| Crystal | Space group | Case | Method | Result | measured |
|---|---|---|---|---|---|
| Pt4InSn3 | P63/mmc | - | r²SCAN | volume 20.3 A^3/atom | - |
| Ta35WN18 | P1 | (10-1) surface | r²SCAN | surface energy per unit area 2.77 J m⁻² | - |
| Bi3Na3Se4S2 | P-3m1 | - | r2SCAN+rVV10 | formation energy from the elements -0.87 eV atom⁻¹ | - |
| α′-Ga2S3 | Cc | - | r²SCAN | density 3.58 g cm⁻³; decomposition energy (negative if stable) -31 meV atom⁻¹; cohesive energy Ec 3.72 eV atom⁻¹ | density 3.6 g/cm³, cohesive energy 3.92 eV per atom (heats of formation) |
| V2Si2O8(OH)2·H2O | P-1 | - | r2SCAN+U+rVV10 | density 2.56 g cm⁻³; decomposition energy (negative if stable) 77 meV atom⁻¹ | - |
| Cr18Si5O33(CH3)5(BO3) | P3 | - | r2SCAN+U+rVV10 | E_exf 6.2 meV/Å² | - |
| apatite-type Sr5As3O12F | - | carriers: electrons | HSE06 with spin-orbit coupling where it matters, at 300 K | electron density-of-states effective mass (HSE06) 0.45 m_e | - |
| Ti8Hf3AgS16 | P-3m1 | - | r²SCAN | compression modulus 57 GPa | - |
| W3MoSe8 | P-6m2 | (0001) surface | band alignment (HSE06, as a correction to r2SCAN+rVV10) | HER driving force of conduction-band electrons at pH 7 from HSE06 0.17 eV; VBM offset below the O₂/H₂O redox level at pH 7 (HSE06) -0.23 eV; lower of the HER and OER driving forces at pH 7 for the most stable facet (HSE06) -0.23 eV | - |
| Ba3SrC6 | P21 | - | r2SCAN+rVV10 | formation energy from the elements -0.15 eV atom⁻¹ | - |
| Ta3MnO6 | Immm | - | r²SCAN | decomposition energy (negative if stable) 34 meV atom⁻¹; DOS at EF 0.20 per eV per atom | - |
| zeta-V2O5 | C2/m | - | r2SCAN+U | compression modulus 64 GPa | V2O5 (Pmmn): bulk modulus 50 GPa |
| PbSr3Se3S | Pm-3m | - | r2SCAN+rVV10 | formation energy from the elements -1.98 eV atom⁻¹ | - |
| NaNi2GaO6 | Pmm2 | - | r2SCAN+U+rVV10 | compression modulus 68 GPa | - |
| FeSb2 | I4/mcm | (100) face | r²SCAN | surface energy per unit area 0.13 J m⁻² | - |
| PdNa2Se2 | Cmc21 | - | a fit to the RPA's screening (on r2SCAN's bands) | inverse screening length 1.16 Å⁻¹ | - |